gas-phase reaction WOBr4 + NH3 → WOBr3(NH2) + HBr by PBE0-D3(BJ)//ωB97M-V (remark: not checked against measurements; the barrier from the reactants' complex may be much higher) -> ΔH‡ (298 K), one step, relative to separated reactants 53.0 kJ mol⁻¹
gas-phase reaction MoO2Br2 + SiH(OSiH3)3 → MoO2(Si(OSiH3)3)Br + HBr, second reactant: a molecular model of a hydride; surface modeled: silica by PW6B95-D3(BJ)//ωB97X-D3(BJ) (remark: not checked against measurements; another of the model's groups binds in the highest saddle, which may lie too low) -> enthalpy of the singlet transition state relative to the separated reactants at 298 K 142.5 kJ mol⁻¹
gas-phase insertion reaction of SiH₂ with VOCl₃ giving VO(SiH₂Cl)Cl₂ by PBE0-D3(BJ)//ωB97X-D3(BJ) (remark: the same calculation in ωB97M-V missed its lab check on activation energies) -> enthalpy of the singlet transition state relative to the separated reactants at 298 K -39.9 kJ mol⁻¹
gas-phase reaction Nb(NtBu)H(NEt2)2 → Nb(NtBu)(NEt2) + HNEt2 by ωB97M-V//PBE0-D3(BJ) (remark: not checked against measurements; the saddle lies below the separated products; the products need a change of spin) -> enthalpy of activation at 298 K (one step) 218.7 kJ mol⁻¹, single-step Gibbs free energy barrier at 298 K and 1 bar 218 kJ mol⁻¹, single-step Gibbs free energy barrier at 500 K and 1 bar 218 kJ mol⁻¹, single-step Gibbs free energy barrier at 700 K and 1 bar 219 kJ mol⁻¹
gas-phase reaction SeBr2 + NH3 → SeBr(NH2) + HBr by CCSD(T)//PBE0-D3(BJ) (remark: not checked against measurements; the barrier from the reactants' complex may be much higher) -> ΔH‡ (298 K), one step, relative to separated reactants 29.5 kJ mol⁻¹
the gas-phase abstraction MoO2Br2 + CH3 → MoO2Br + CH3Br by CCSD(T)//ωB97X-D3(BJ) (remark: the same calculation in ωB97M-V missed its lab check on activation energies; the saddle lies below the separated products; its basis overbinds saddles with such heavy atoms, so the barrier is probably too low) -> ΔH‡ (298 K, doublet path, vs. separated reactants) 50.0 kJ mol⁻¹
gas-phase reaction Zr(vinyl)Cl3 → ZrHCl3 + C2H2 by PBE0-D3(BJ) (remark: not checked against measurements; the saddle lies below the separated products) -> enthalpy of activation at 298 K (one step) 180.0 kJ mol⁻¹, entropy change from reactants to transition state at 298 K and 1 bar, one step -6 J/(mol K)
gas-phase reaction SiH3(NEtMe) → SiH2 + HNEtMe by PBE0-D3(BJ) (remark: not checked against measurements; the saddle lies below the separated products) -> enthalpy of activation at 298 K (one step) 259.1 kJ mol⁻¹, entropy change from reactants to transition state at 298 K and 1 bar, one step -5 J/(mol K)
gas-phase reaction Ti(nBu)Cl3 → TiHCl3 + C4H8, C4H8: 1-butene by PBE0-D3(BJ) (remark: not checked against measurements; the saddle lies below the separated products) -> enthalpy of activation at 298 K (one step) 128.2 kJ mol⁻¹, entropy change from reactants to transition state at 298 K and 1 bar, one step -14 J/(mol K)
gas-phase insertion reaction of SiH₂ with Ti(CH₃)Cl₃ giving Ti(SiH₂CH₃)Cl₃ by ωB97M-V//ωB97X-D3(BJ) (remark: this method missed its lab check on activation energies) -> enthalpy of the singlet transition state relative to the separated reactants at 298 K -4.1 kJ mol⁻¹
gas-phase reaction BMe2(NMe2) → BHMe2 + MeN=CH2 by PBE0-D3(BJ) (remark: not checked against measurements) -> enthalpy of activation at 298 K (one step) 247.2 kJ mol⁻¹, entropy change from reactants to transition state at 298 K and 1 bar, one step -7 J/(mol K)
protolytic elimination of HF from TaF₅ + CH₃OH to form Ta(CH₃O)F₄ in the gas phase by r²SCAN-D4//ωB97X-D3(BJ) (remark: the same calculation in ωB97M-V missed its lab check on activation energies; the saddle lies below the separated products) -> enthalpy of the singlet transition state relative to the separated reactants at 298 K -17.2 kJ mol⁻¹
gas-phase abstraction Cu(iPr-amd) + H → Cu(CH3CH(CH2)NC(CH3)NCH(CH3)CH3) + H2, iPr-amd: N,N'-diisopropylacetamidinate by r²SCAN-D4//ωB97X-D3(BJ) (remark: the same calculation in ωB97M-V missed its lab check on activation energies) -> ΔH‡ (298 K, doublet path, vs. separated reactants) -56.1 kJ mol⁻¹
the gas-phase reaction Se(vinyl)2 → SeH(vinyl) + C2H2 by ωB97M(2)//ωB97M-V (remark: not checked against measurements) -> enthalpy of activation at 298 K (one step) 329.0 kJ mol⁻¹
the gas-phase reaction Te(NEtMe)2 → TeH(NEtMe) + MeN=CHMe by ωB97M(2)//PBE0-D3(BJ) (remark: not checked against measurements) -> enthalpy of activation at 298 K (one step) 198.3 kJ mol⁻¹
the gas-phase reaction SiCl3N(C(CH3)(NCH3))(CH3) → CH3NC(CH3)NCH2 + SiHCl3 by rev-vdW-DF2//PBE0-D3(BJ) (remark: the same calculation in ωB97M-V missed its lab check on main-group barriers) -> activation enthalpy at 298 K (one step) 219.9 kJ mol⁻¹
gas-phase abstraction Ir(EtCp)(cod) + CH3 → Ir(cyclo[CH2CH2CHCHCH2CHCHCH])(EtCp) + CH4, cod: 1,5-cyclooctadiene by r²SCAN-D4//ωB97X-D3(BJ) (remark: the same calculation in ωB97M-V missed its lab check on activation energies) -> ΔH‡ (298 K, doublet path, vs. separated reactants) 17.2 kJ mol⁻¹
gas-phase reaction Ru(EtCp)2 + Si(OH)(NH2)3 → Ru(OSi(NH2)3)(EtCp) + EtCpH, second reactant: a molecular model of a silanol on nitride; surface modeled: silicon nitride; EtCpH: 1-ethylcyclopentadiene by PBE0-D3(BJ)//ωB97X-D3(BJ) (remark: not checked against measurements; the saddle lies below the separated products; another of the model's groups binds in the highest saddle, which may lie too low; part of the path wasn't followed, so the barrier may be higher) -> enthalpy of the singlet transition state relative to the separated reactants at 298 K 154.9 kJ mol⁻¹
the gas-phase reaction Hf(CH3O)3Cp + Si(OH)2(OSiH3)2 → Hf(OSi(OH)(OSiH3)2)(CH3O)3 + CpH, second reactant: a molecular model of a geminal silanol; surface modeled: silica by ωB97M-V//ωB97X-D3(BJ) (remark: not checked against measurements) -> enthalpy of the singlet transition state relative to the separated reactants at 298 K 16.8 kJ mol⁻¹
gas-phase reaction HfCp2Cl2 + HF → HfCp2FCl + HCl by ωB97M(2)//PBE0-D3(BJ) (remark: not checked against measurements; the barrier from the reactants' complex may be much higher) -> ΔH‡ (298 K), one step, relative to separated reactants 23.8 kJ mol⁻¹
gas-phase reaction SiCl3(NHiPr) → SiCl3(NH2) + propene by PBE0-D3(BJ) (remark: not checked against measurements) -> enthalpy of activation at 298 K (one step) 285.2 kJ mol⁻¹, entropy change from reactants to transition state at 298 K and 1 bar, one step 2 J/(mol K)
gas-phase reaction HfMe4 + H2S → HfMe3(SH) + CH4 by CCSD(T)//PBE0-D3(BJ) (remark: not checked against measurements; the barrier from the reactants' complex may be much higher) -> ΔH‡ (298 K), one step, relative to separated reactants 23.3 kJ mol⁻¹
the gas-phase reaction GeMe3(NHiPr) → GeMe3(NH2) + propene by ωB97M(2)//PBE0-D3(BJ) (remark: not checked against measurements) -> enthalpy of activation at 298 K (one step) 270.1 kJ mol⁻¹
Si(CH₃)₃(N(CH₃)₂) + SiH₂Cl₂ → SiCl(CH₃)₂(N(CH₃)₂) + SiH₂ClCH₃ (gas phase, ligand exchange) by PBE0-D3(BJ)//ωB97X-D3(BJ) (remark: not checked against measurements) -> enthalpy of the singlet transition state relative to the separated reactants at 298 K 176.7 kJ mol⁻¹